DFT results

compound & symmetry & functional & energy of formation [eV per atom] \\
\hline
Y$_2$GaP$_3$ & Imm2, No. 44 & r2SCAN+rVV10 & -1.40 \\
Co$_3$Rh$_5$ & R-3m, No. 166 & r2SCAN meta-GGA & 0.04 \\
TiTeF$_8$ & P2$_1$/c, No. 14 & r2SCAN+rVV10 & -2.95 \\
Sc2TiSi & P4/nmm & r2SCAN meta-GGA & -0.50 \\
MgSn$_3$As$_2$Br$_2$ & P-3m1, No. 164 & r2SCAN+rVV10 & -0.66 \\
Cu3SnO5 & P1 & HSE06+D3 & -0.93 \\
Ti$_6$CrTe & Pm-3, No. 200 & r2SCAN meta-GGA & -0.15 \\
Zn$_2$MnSnO$_6$ & P1, No. 1 & r2SCAN+U+rVV10 & -1.82 \\
CoBeB & P2$_1$/m, No. 11 & r2SCAN meta-GGA & -0.13 \\
Ti$_2$RuO & C2/m, No. 12 & r2SCAN meta-GGA & -1.74 \\
Y$_2$ZnGeO$_6$ & P-1, No. 2 & r2SCAN meta-GGA & -2.85 \\
marcasite CrSb$_2$ & - & r2SCAN+rVV10 & -0.09 \\